DFT results

| crystal | symmetry | system | method | remark | result |
|---|---|---|---|---|---|
| Al2CoSi | P63/mmc | - | HSE | - | volume 13 Å³ per atom |
| SrCoAl6 | P4/mmm | - | GGA-PBEsol | - | density of states within about 0.2 eV of the Fermi level 0.411 states/eV per atom; shear modulus (Hill average) 49.60 GPa; Young's modulus (Hill average) 122.8 GPa; elastic constant C11 141.2 GPa; elastic constant C12 40.39 GPa; elastic constant C13 50.33 GPa |
| YInCu2O4 | P-6m2 | 2 + 2 superlattice | GGA-PBEsol | - | bulk modulus 130 GPa |
| Bi4O7 | P-1 | +1% equibiaxial strain in (001) | GGA-PBEsol | doubtful | mean electronic relative permittivity 7.157; long-wavelength refractive index (mean over directions) 2.675 |
| RuIn3 | P42/mnm | - | GGA-PBEsol | without LO-TO splitting | highest zone-center phonon 249 cm⁻¹ |
| ScInNa2S4 | P-3m1 | - | r²SCAN | - | electron effective mass 0.71 electron masses |
| Zn2Mg3S2SeTe2 | Cm | - | r²SCAN | - | mean distance from Zn to its 4 nearest neighbours 2.475 Å; mean distance from Mg to its 4 nearest neighbours 2.635 Å |
| ordered Hf0.5Zr1.5In | P-3m1 | - | revTPSS | - | density of states within about 0.4 eV of the Fermi level 1.036 states/eV per atom |